Task: estimate the LAK on r²SCAN geometries result for an In atom (bonded to 6 O at 2.09 to 2.52 Å) in a-InGaZnO4 cooled at a rate of 3 × 10¹² K/s (undefected host, quenched structure no. 4) (remark: such values missed their lab check, which had only other elements; a learned potential made the glass).
Answer: quadrupole coupling constant C_Q of ¹¹⁵In -254 MHz